Computed values

Q: What does rev-vdW-DF2 give for the decomposition of chemisorbed or physisorbed HfHNCl to surface-bound HfHN and Cl on Hf/N-terminated HfN(100) (remark: the program warned about an electronic state)?
A: The transition-state Hf–Cl bond length for the bond being broken is 4.05 Å, the TS imaginary mode frequency with a frozen slab (absolute value) is 29 cm^-1, the total net Bader charge of the adsorbed species in the TS geometry is -1.28 e and the ΔZPE‡ (forward) is -0.01 eV.